GGA-PBEsol gives a (111)-oriented slab of Ta (approximately 10 Å thick, with Nb on the outermost Ta sites) a work function of 3.80 eV.

GGA-PBEsol gives a sheet of HfZrS2Se2 an electron affinity of 5.35 eV.

GGA-PBE predicts that HfZrN2 (P4/mmm) has a volume of 11.9 Å³ per atom.

SCC-DFTB (tight binding) gives a hcp Ag(0001) slab (#194) (9.5 Å thick) a surface energy of 1.09 J/m². As measured, Ag (Fm-3m) has a mean surface energy of 1.14 J/m² (crystal-vapour).

GGA-PBE predicts that niobium molybdenum nitride (NbMoN$_2$) (#194) has a density of states within about 0.4 eV of the Fermi level of 0.319 states/eV per atom.

GGA-PBE predicts that Sn substituting for Hf (next to 6 C) in Hf2ZrC2N (P3m1) (under +2.4% of biaxial strain in the (0001) plane, 12.5% Sn) has a lattice constant a of 3.356 Å, a lattice constant c of 7.939 Å, a mean distance from the doped site to its 6 nearest neighbours of 2.393 Å and a change in volume per atom of 0.129 %.

optB88-vdW gives HfZrSn2S8 (Pm) a mean electron mass of 0.74 electron masses.

GFN1-xTB (tight binding) predicts that ordered Si$_{0.5}$Ge$_{2.5}$C (#111) has a density of states within about 0.4 eV of the Fermi level of 0.101 states/eV per atom, a shear modulus (Hill average) of 45.91 GPa, a Young's modulus (Hill average) of 118.9 GPa, an energy of mixing from Si3Ge5 and Ge5C3 in the P-43m structure of 128.5 meV/atom, a Poisson's ratio (Hill average) of 0.295 and a Vickers hardness (empirical estimate) of 6.932 GPa.

GGA-PBEsol gives N substituting for O (site 2 of 2) in NaInRe2O8 (I-4) (1 in 16) a substitution energy of 3.31 eV.

GGA-PBE gives the (10$\bar{1}$0) surface of Mg$_5$In intermetallic (#189) (19.2 Å thick) a work function of 3.47 eV.

PET-MAD-S 1.6 (machine-learned potential) gives Cl substituting for S in shandite-type Ni3Sn2S2 (R-3m) (1 in 8) a substitution energy of 0.72 eV.

r²SCAN gives tantalum ruthenium oxide (TaRuO$_4$) (#47) an energy of formation of -2.11 eV per atom.